Computed values

Calculations on triclinic F₄Ni₅O₈V₂ in P1̄ with HSE06 yield a calculated lowest direct bandgap of 4.08 eV.